r2SCAN meta-GGA predicts that tetragonal Mn3Pd12Au (P4/mmm, no. 123) has an average Bader charge of Mn of 0.98 e, an average Bader charge of Pd of -0.23 e and an average Bader charge of Au of -0.17 e.
r2SCAN meta-GGA predicts that triclinic NaSn(BF4)F2 (P1, no. 1) has an energy separation between the two highest valence bands of 2.42 eV.
r2SCAN+rVV10 shifted to the HSE06 gap predicts that tetragonal CsNaHgSe (P4/nmm, no. 129) has a RI (long-wavelength limit) of 2.47, an ε∞ of 6.10, an index of refraction at 589 nm of 2.33, a long-wavelength birefringence of 0.061, a Δn at 589 nm of 0.053 and an absorption threshold for vertical transitions at α = 1 μm⁻¹ of 1.00 eV.
r2SCAN meta-GGA predicts that Sc3Sn2 (P4/mbm) has a colour parameter L* of 73, a CIELAB a* (+ red, − green) of 0.00, a CIELAB yellow-blue coordinate b* of 5 and a chroma (C*ab) of 5.